We ran r2SCAN on TiZr2Hf2C4N [C2/m, No. 12] and found that its rigidity modulus is 193 GPa and its E is 459 GPa.

When CaPt2Al [P63/mmc] is calculated with PBEsol, the rigidity modulus is 42 GPa and the E is 108 GPa.

When Cr5B3 [I4/mcm, No. 140] is calculated with r2SCAN, the rigidity modulus is 216 GPa and the E is 527 GPa.

We ran r2SCAN on Sc5TlO8 [C2/m, No. 12] and found that its rigidity modulus is 52 GPa and its E is 134 GPa.

We ran r2SCAN+rVV10 on Ru2CaO6 [P-31m, No. 162] and found that its rigidity modulus is 50 GPa and its E is 132 GPa.

When Cs2Sb2As4Te [P-1] is calculated with r2SCAN+rVV10, the rigidity modulus is 5 GPa and the E is 14 GPa.

When Gd2Pd2O7 [P21] is calculated with r2SCAN, the rigidity modulus is 63 GPa and the E is 168 GPa.

We ran r2SCAN on Cu2MgSnTe4 [I-4] and found that its rigidity modulus is 20 GPa and its E is 53 GPa.

We ran r2SCAN on WTi2 [I4/mmm, No. 139] and found that its rigidity modulus is 44 GPa and its E is 121 GPa.

When CdHg3Pd4 [I4/mmm, No. 139] is calculated with r2SCAN, the rigidity modulus is 38 GPa and the E is 105 GPa.

We ran r2SCAN on Zr6Tb6N11 [Cm, No. 8] and found that its rigidity modulus is 136 GPa and its E is 331 GPa.

We ran r2SCAN on barium tetragermanate-type BaSi4O9 [P321, No. 150] and found that its rigidity modulus is 74.5 GPa and its E is 186 GPa.

When Ta8SbS [P4mm, No. 99] is calculated with r2SCAN, the rigidity modulus is 65 GPa and the E is 169 GPa.

When Sc4ON3 [P4/mmm, No. 123] is calculated with r2SCAN, the rigidity modulus is 161 GPa and the E is 384 GPa.

We ran r2SCAN on Al16CuPd6Sc6 [Immm, No. 71] and found that its rigidity modulus is 71 GPa and its E is 179 GPa.

When Y2La4O9 [C2/m, No. 12] is calculated with r2SCAN, the rigidity modulus is 51 GPa and the E is 136 GPa.